Calculated properties

a SrMg2O3(010) slab (Immm, no. 71) (6.2-Å-thick slab) was studied in SevenNet-0+D3(BJ) (machine-learned potential), where its specific surface energy equals 1.23 J m-2.
Within DFT-HSE06, a Nb4AuSiC2(11-20) slab (P-6m2, no. 187) (6.3-Å-thick slab) (remark: doubtful: it includes the strain energy of another functional's geometry) is found to have a specific surface energy of 2.48 J m-2.
The (11-20) surface of VCo2Si3 (R3m) (3.7 Å film) was studied in DFT (LDA) (remark: doubtful: it includes the strain energy of another functional's geometry), where its specific surface energy equals 2.42 J m-2.
a V2IrC(11-20) slab (P63/mmc, no. 194) (4.2-Å-thick slab) was studied in DFT-PBEsol, where its specific surface energy equals 3.52 J m-2.
a LaPTe(010) slab (Pnma, no. 62) (4.0-Å-thick slab) was studied in optPBE-vdW (remark: doubtful: it includes the strain energy of another functional's geometry), where its specific surface energy equals 0.65 J m-2.
a Pt3Sn(0001) slab (P63/mmc, no. 194) (9.2-Å-thick slab) was studied in DFT-HSE06 (remark: doubtful: it includes the strain energy of another functional's geometry), where its specific surface energy equals 1.25 J m-2.
The (110) surface of MoRu2Al (P4/mmm) (4.2 Å film) was studied in DFT-PBEsol, where its specific surface energy equals 2.66 J m-2.
an YFe4Ge2(100) slab (P42/mnm, no. 136) (3.6-Å-thick slab) was studied in DFT-HSE06 (remark: doubtful: it includes the strain energy of another functional's geometry), where its specific surface energy equals 1.62 J m-2.
a Ca2LaCu(110) slab (P4mm, no. 99) (5.1-Å-thick slab) was studied in DFT-HSE06 (remark: doubtful: it includes the strain energy of another functional's geometry), where its specific surface energy equals 0.52 J m-2.
The (100) surface of WPd2 (Immm) (6.9 Å film) was studied in DFT (LDA) (remark: doubtful: it includes the strain energy of another functional's geometry), where its specific surface energy equals 3.12 J m-2.
a ZrNb3Al2C2(11-20) slab (P3m1, no. 156) (4.7-Å-thick slab) was studied in r2SCAN+rVV10, where its specific surface energy equals 2.69 J m-2.
The (100) surface of ScSbTe (I4/mmm) (6.2 Å film) was studied in PET-OMAD-S (machine-learned potential), where its specific surface energy equals 0.74 J m-2.